A sheet of NbWS4 (Cm) (3 layers) was studied in PBE+D3(BJ), where its cleaving energy equals 0.64 J/m².

Within PBE+D3(BJ), an ultrathin sheet of ordered Hf0.5Zr0.5STe (Pm) (number of layers: 2) is found to have a cleaving energy of 0.46 J/m².

Within PBE+D3(BJ), an ultrathin sheet of GaS (gallium monosulfide) (R-3m) (number of layers: 3) is found to have a cleaving energy of 0.29 J/m².

An ultrathin sheet of SnPtS4 (P2/m) (number of layers: 2) was studied in PET-OMat-S+D3(BJ) (machine-learned potential), where its cleaving energy equals 0.44 J/m².

An ultrathin sheet of ordered GaTe0.5Se0.5 (P63mc) (number of layers: 3) was studied in PET-OMat-S+D3(BJ) (machine-learned potential), where its cleaving energy equals 0.31 J/m².

An ultrathin sheet of 1T-hafnium(IV) selenide (number of layers: 5) was studied in PET-MAD-S 1.6+D3(BJ) (machine-learned potential), where its cleaving energy equals 0.34 J/m².

Within PBE+D3(BJ), an ultrathin sheet of 1T'-molybdenum(IV) telluride (number of layers: 2) is found to have a cleaving energy of 0.61 J/m².

Within DFT-LDA, an ultrathin sheet of ZrSnS4 (P2/m) (layer number N = 1) is found to have a cleaving energy of 0.27 J/m².

Within rev-vdW-DF2, an ultrathin sheet of BN (boron nitride) (P-6m2) (number of layers: 4) is found to have a cleaving energy of 0.39 J/m².

Within PBE+D3(BJ), an ultrathin sheet of Bi4Sb2Te9 (C2/m) (number of layers: 2) is found to have a cleaving energy of 0.45 J/m².

An ultrathin sheet of CuScAsCl (R3m) (layer number N = 1) was studied in optB88-vdW, where its cleaving energy equals 0.38 J/m².

Within PBE+D3(BJ), a sheet of 2H-WSSe (P63mc) (1 layer) is found to have a cleaving energy of 0.59 J/m².

An ultrathin sheet of 2H beta-gallium monoselenide (number of layers: 4) was studied in PET-OMat-S+D3(BJ) (machine-learned potential), where its cleaving energy equals 0.30 J/m².

Within DFT-LDA, an ultrathin sheet of GeSSe (P3m1) (layer number N = 1) is found to have a cleaving energy of 0.21 J/m².

Within vdW-DF-C09, a sheet of NbMoS4 (C2/m) (1 layer) is found to have a cleaving energy of 0.57 J/m².

Within PBE+D3(BJ), an ultrathin sheet of vulcanite (cupric telluride) (layer number N = 1) is found to have a cleaving energy of 0.55 J/m².